Calculated properties

PBEsol ΔSCF on r²SCAN+rVV10 geometries predicts that a surface O atom (bonded to H and Si, and to Si of the adsorbate; donating an H bond to O; level with the adsorbate-free surface's top heavy atom) beside intact adsorbed SiCl2 on OH-terminated α-cristobalite SiO2(101) bearing 4.9 single Si–OH groups per square nanometer (adsorbed at an areal density of 0.61/nm²) (remark: its lab check passed, but had no case like this; at best metastable, as a reacted form is lower) has a core-level O 1s binding energy (from the vacuum level of the adsorbate-free surface, calibrated to one measured line) of 539.43 eV and a core-level O 1s binding-energy shift (relative to the substrate's own line) of 1.49 eV.

r²SCAN ΔSCF on r²SCAN+rVV10 geometries predicts that a surface O atom (bonded to 2 Al, and to Ti of the adsorbate; level with the adsorbate-free surface's top heavy atom) beside the adsorbed product of the step O-H* + Ti(OiPr)4 → O-Ti(OiPr)3* + iPrOH on hydroxylated α-Al2O3(0001) slab carrying 15.3 bridging OH groups per square nanometer of surface (adsorbed at an areal density of 0.73/nm²) (remark: its lab check passed, but had no case like this; the product may have lower forms) has a core-level O 1s binding energy (from the vacuum level of the adsorbate-free surface, calibrated to one measured line) of 533.56 eV, a core-level O 1s binding-energy shift (relative to the substrate's own line) of -0.69 eV, an initial-state part of the O 1s shift (relative to the substrate's own line) of -0.27 eV and a final-state (screening) part of the O 1s shift (relative to the substrate's own line) of -0.42 eV.

r²SCAN ΔSCF on r²SCAN+rVV10 geometries predicts that an O atom (bonded to C and Hf, and to Hf of the surface; one of 2 alike) of intact adsorbed Hf(OMe)4 on hydroxylated monoclinic HfO2(-111), with 2.3 terminal OH and 2.3 bridging OH per nm² (coverage 0.76 per nm²) (remark: its lab check passed, but had no case like this; a bond of the surface opens) has a core-level O 1s binding energy (from the vacuum level of the adsorbate-free surface, calibrated to one measured line) of 536.50 eV, a core-level O 1s binding-energy shift (relative to the substrate's own line) of 1.29 eV, an initial-state part of the O 1s shift (relative to the substrate's own line) of 0.45 eV and a final-state (screening) part of the O 1s shift (relative to the substrate's own line) of 0.84 eV.